Task: estimate the harmonic transition-state theory on RPBE//rev-vdW-DF2 result for the reaction Ru(PhEt)(chd)* → Ru(cyclo[CH2CHCHCHCHCH])(PhEt)* + H* on Ru(0001) precovered with 10.1 H per nm² (1.59 nm² cell, PhEt: ethylbenzene, chd: 1,3-cyclohexadiene) (remark: the search may have missed a lower arrangement of the layer; any barrier to entering the layer is left out; may be too fast, as any rise to the separated fragments isn't counted).
Answer: log10(s$_r$) at 300 °C, with s$_r$ the reactive sticking coefficient without blocking by the layer -17.1

Q: What does harmonic transition-state theory on optB88-vdW//rev-vdW-DF2 give for the reaction Mo(PhEt)2* → Mo(cyclo[C(CHCH3)CHCHCHCHCH])(PhEt)* + H* on Mo(110) precovered with 0.6 PhEt per nm² (1.75 nm² cell, PhEt: ethylbenzene) (remark: the same calculation in rev-vdW-DF2 missed its lab check on clean surfaces' barriers; any barrier to entering the layer is left out; may be too fast, as any rise to the separated fragments isn't counted)?
A: The log10(s$_r$) at 300 °C, with s$_r$ the reactive sticking coefficient without blocking by the layer is 0.0.